Compound  Space group  Case  Method  Remark  Result
ThAu₂  P6/mmm  -  r2SCAN  -  density of states within about 0.2 eV of the Fermi level 0.562 states/eV per atom; mean Fermi velocity 5.175 10⁵ m/s
CrNbSe₄  P-6m2  -  PBEsol  doubtful  density of states within about 0.2 eV of the Fermi level 0.509 states/eV per atom
Au₃Sb₂Sn  Cmmm  -  PBE  -  density of states within about 0.2 eV of the Fermi level 0.455 states/eV per atom
FeIr₃  Pm-3m  -  PBEsol  not the ground state  density of states within about 0.2 eV of the Fermi level 1.492 states/eV per atom; mean Fermi velocity 2.868 10⁵ m/s; spin polarisation near the Fermi level 24.47 %; largest spin moment on one atom 2.354 μB
InAlPCl  R3m  cell parameters taken from AuAlPCl  LDA  -  density of states within about 0.2 eV of the Fermi level 0.131 states/eV per atom
Ta₂Nb₃As₅  C2/m  at 9 GPa  r2SCAN  -  density of states within about 0.2 eV of the Fermi level 0.529 states/eV per atom
BiO₂  P4₂/mnm  -  r2SCAN  -  density of states within about 0.2 eV of the Fermi level 0.360 states/eV per atom
NbP  P-6m2  -  LDA  doubtful  density of states within about 0.2 eV of the Fermi level 0.267 states/eV per atom
AgAu2Sn  F-43m  -  r2SCAN  -  density of states within about 0.2 eV of the Fermi level 0.273 states/eV per atom; mean Fermi velocity 9.788 10⁵ m/s
Ti3Pd3GeSi2  P-62m  -3.6% biaxial strain in the (0001) plane, other dimensions held  PBEsol  -  density of states within about 0.2 eV of the Fermi level 0.528 states/eV per atom; energy relative to the unstrained cell 55.66 meV/atom; mean in-plane stress, positive in tension -17.57 GPa
TaN  P6₃/mmc  -  r2SCAN  -  density of states within about 0.2 eV of the Fermi level 0.143 states/eV per atom
Ge₃C  P3m1  -  PBE  -  density of states within about 0.2 eV of the Fermi level 0.134 states/eV per atom
La₂RuAlO₆  I4/m  -  PBE  -  density of states within about 0.2 eV of the Fermi level 0.431 states/eV per atom; spin polarisation near the Fermi level -88.74 %; largest spin moment on one atom 0.703 μB
PbCaZrRuO₆  F-43m  -  PBEsol  -  density of states within about 0.2 eV of the Fermi level 0.280 states/eV per atom; spin polarisation near the Fermi level -75.26 %; largest spin moment on one atom 1.395 μB
TaMoS₄  P-6m2  (0001) biaxial strain, ε = +0.5%  revPBE+SOC  -  density of states within about 0.2 eV of the Fermi level 0.373 states/eV per atom
NbRuMo₂  Fm-3m  -  PBEsol  -  density of states within about 0.2 eV of the Fermi level 1.177 states/eV per atom
TiWCB  R3m  cell parameters taken from TiWCN  WC  -  density of states within about 0.2 eV of the Fermi level 0.346 states/eV per atom; mean Fermi velocity 4.748 10⁵ m/s
Na₂LiNbO₄  P-6m2  -  r2SCAN  doubtful  density of states within about 0.2 eV of the Fermi level 0.440 states/eV per atom
NbMoS3Se  P3m1  +1% uniaxial strain along [1-100]  GFN1-xTB (tight binding)  -  density of states within about 0.2 eV of the Fermi level 0.790 states/eV per atom; energy relative to the unstrained cell 0.684 meV/atom; uniaxial stress, positive in tension 1.142 GPa
Ta₃V₃Sb₂  Pmm2  -  r2SCAN  doubtful  density of states within about 0.2 eV of the Fermi level 0.416 states/eV per atom
Ti₂HfCN₂  P3m1  (0001) plane strained biaxially by +2%, remaining dimensions unchanged  TPSS  -  density of states within about 0.2 eV of the Fermi level 0.376 states/eV per atom
BaAg₂Pb  R-3m  cell parameters taken from BaAg₂Ga  PBEsol  -  density of states within about 0.2 eV of the Fermi level 0.405 states/eV per atom; mean Fermi velocity 6.990 10⁵ m/s
TaNbNi2Al4  Cm  -  WC  -  density of states within about 0.2 eV of the Fermi level 0.753 states/eV per atom
VWSi4  C2/m  -  LAK  -  density of states within about 0.2 eV of the Fermi level 0.300 states/eV per atom